First-principles data

BaHfN$_{2}$O$_{8}$ (P$\bar{3}$m1) by DFT (PBEsol) => conduction-band effective mass 0.71 m₀
Cl$_{2}$F$_{2}$KMn (P4/mmm) by DFT (r2SCAN) => density 2.797 g cm⁻³, nearest-neighbor distance averaged over all atoms 2.288 Å, lattice parameter a 3.890 Å, c lattice constant 7.963 Å, ⟨d⟩ from the Mn site to its 4 NNs 1.945 Å
Pb3CdSe4 (I4/mmm), I4/mmm order by GFN1-xTB (tight binding) => mean atomic volume 25.8 Å^3/atom
GaMn$_{2}$Nb (Fm$\bar{3}$m) by r2SCAN+rVV10 => magnetic moment 1.37 Bohr magnetons per atom
CaHg$_{4}$Sr$_{5}$ (P4/mmm) by DFT (r2SCAN) => density of states N(E) averaged over approximately E$_{F}$ ± 0.2 eV 0.724 states/eV per atom
Li$_{4}$S$_{4}$Sn (I$\bar{4}$2m) by DFT (r2SCAN) (remark: without LO-TO splitting) => ω$_{max}$(Γ) 407 cm^-1
Rb4HClBr2 (P2/m) by DFT (PBEsol) => density 3.118 g cm⁻³, nearest-neighbor distance averaged over all atoms 3.231 Å, lattice parameter a 8.055 Å, b lattice parameter 4.654 Å, c lattice constant 8.099 Å, conventional unit cell angle β 109.3 deg
HgK$_{2}$SSe$_{3}$Si (Cm) by DFT (PBEsol) => mean atomic volume 27.9 Å^3/atom
VFeCoGa (P4/nmm) by DFT (r2SCAN) (remark: doubtful: the cells may be in different spin or electronic states, so their differences needn't come from the stated change) => density of states N(E) averaged over approximately E$_{F}$ ± 0.4 eV 0.681 states/eV per atom, spin polarization near E$_{F}$ -1.24 %, largest atomic spin magnetic moment 2.124 μB, energy relative to the F$\bar{4}$3m ordering -19.25 meV/atom
AlBiPd$_{6}$ (Amm2) by hybrid DFT (HSE06) => density of states N(E) averaged over approximately E$_{F}$ ± 0.4 eV 0.246 states/eV per atom
CH4N2Se (P4/nmm), at 0.5 GPa by rev-vdW-DF2 => conduction-band effective mass 0.79 m₀
GaAl2P2As (P3m1) by PET-MAD-S 1.6 (machine-learned potential) => mean atomic volume 21.3 Å^3/atom
PbPt$_{2}$Sc (Cmcm) by WC (remark: doubtful: it includes the strain energy of another functional's geometry) => E$_{form}$ -0.77 eV atom⁻¹
Ru4NiAl5 (C2/m), on the lattice of Ru4NiSi5 by SevenNet-l3i5 (machine-learned potential) => compression modulus 259 GPa
Al$_{4}$GeS$_{10}$Zr (Amm2), +1% biaxial strain in the (100) plane by DFT (r2SCAN) (remark: doubtful) => conduction-band effective mass 0.89 m₀
CuW8 (I4/mmm) by DFT (LDA) => density of states N(E) averaged over approximately E$_{F}$ ± 0.2 eV 0.763 states/eV per atom